Simulation summary

Task: estimate the HSE06 result for Te on Si's site near the interface of pseudomorphic Si0.75Ge0.25 on Si(001) (2.1 Å into the Si0.75Ge0.25 from interface 1, at a site bonded to 4 Si) (remark: one site in one model; shallow levels aren't counted; includes a wider rearrangement of the stack).
Answer: stable charge with the Fermi level at the VBM of Si0.75Ge0.25 2 e and stable charge with the Fermi level at the CBM of Si0.75Ge0.25 0.00 e